Simulation summary

1. Lu2TaNbO8 (P2), Br substituting for O (site 1 of 4), 1 in 16: r²SCAN unit cell dimension a 5.031 Å, lattice parameter b 5.905 Å, cell length c 5.400 Å, ⟨dNN⟩ at the dopant site 2.566 Å, ΔV_atom/V_atom 12.62 %
2. WMo (P21/m): PBE unit cell dimension a 2.747 Å, lattice parameter b 4.480 Å, cell length c 5.263 Å, theoretical density 14.57 g cm⁻³, average nearest-neighbor distance ⟨dNN⟩ 2.743 Å, β (conventional cell) 100.0 deg
3. ordered Zr0.5Ti0.5O2 (Pc): PBEsol unit cell dimension a 4.948 Å, lattice parameter b 4.953 Å, cell length c 5.340 Å
4. ordered W0.5Mo0.5S2 (C2/m): PBE+D3(BJ) unit cell dimension a 24.80 Å, lattice parameter b 3.152 Å, cell length c 5.459 Å, theoretical density 6.510 g cm⁻³, average nearest-neighbor distance ⟨dNN⟩ 2.401 Å, β (conventional cell) 102.7 deg
5. ordered Sn0.375Si0.625 (P3m1): r²SCAN unit cell dimension a 4.133 Å, cell length c 13.68 Å
6. ordered Ga0.6Al0.4P (R3m): PBE unit cell dimension a 3.894 Å, cell length c 47.66 Å, theoretical density 3.328 g cm⁻³, average nearest-neighbor distance ⟨dNN⟩ 2.382 Å, shortest interatomic distance 2.381 Å
7. Cu1 P4 Sn2 Tl1 (C2): PBEsol unit cell dimension a 8.104 Å, lattice parameter b 11.43 Å, cell length c 5.730 Å, theoretical density 5.568 g cm⁻³, average nearest-neighbor distance ⟨dNN⟩ 2.378 Å, mean nearest-neighbour (NN) distance of copper for a coordination number of 4 2.271 Å
8. Be1 O2 Zn1 (P3m1): PBE unit cell dimension a 2.975 Å, cell length c 14.99 Å
9. FeCo3PtNi3 (Pmm2), Ir substituting for Co (site 2 of 2), 8.33% Ir: PBEsol unit cell dimension a 3.541 Å, lattice parameter b 5.075 Å, cell length c 5.027 Å, mean dopant-site bond length (CN = 12) 2.550 Å, ΔV_atom/V_atom 1.320 %
10. AlBN2 (R3m): PBE unit cell dimension a 2.861 Å, cell length c 28.09 Å
11. half-Heusler ScNiSb (F-43m), Co substituting for Ni, 1 in 16: PBEsol unit cell dimension a 6.031 Å, mean dopant-site bond length (CN = 8) 2.588 Å, ΔV_atom/V_atom -0.006 %
12. Al6P5N (P31m), S substituting for P (site 1 of 2), 1 in 15: r²SCAN unit cell dimension a 6.477 Å, cell length c 6.081 Å, mean dopant-site bond length (CN = 4) 2.396 Å, ΔV_atom/V_atom -0.102 %
13. C1 In2 Te1 (R3m), P_C defect, on 1 of 7 sublattice sites: PBE unit cell dimension a 4.078 Å, mean dopant-site bond length (CN = 4) 2.670 Å
14. C4 Hf2 Mo1 Zr1 (C2/m): PBE unit cell dimension a 10.76 Å, lattice parameter b 3.239 Å, cell length c 5.604 Å, theoretical density 10.22 g cm⁻³, average nearest-neighbor distance ⟨dNN⟩ 2.262 Å, β (conventional cell) 100.0 deg
15. C1 Hf1 N1 Nb1 (R3m), Mo_Hf defect, on 1 of 7 sublattice sites: LDA unit cell dimension a 3.140 Å, cell length c 15.43 Å, mean dopant-site bond length (CN = 6) 2.225 Å, ΔV_atom/V_atom -0.891 %
16. 4H-ZnS (P63mc), Al substituting for Zn (site 1 of 2), 1 in 16: PBE unit cell dimension a 3.869 Å, cell length c 12.64 Å, mean dopant-site bond length (CN = 4) 2.317 Å, ΔV_atom/V_atom 1.435 %